Ti2CuAl [P4/mmm], -1% biaxial strain in the (001) plane; PET-OMAD-S (machine-learned potential); E$_{strained}$ − E$_{unstrained}$ 0.884 meV atom⁻¹; average of the two in-plane principal stresses (tension taken as positive) -0.833 GPa
PbSnTe$_{2}$ (lead tin telluride) [Pmma], +1% biaxial strain in the (001) plane, other dimensions held; optB88-vdW; E$_{strained}$ − E$_{unstrained}$ 2.029 meV atom⁻¹; average of the two in-plane principal stresses (tension taken as positive) 0.926 GPa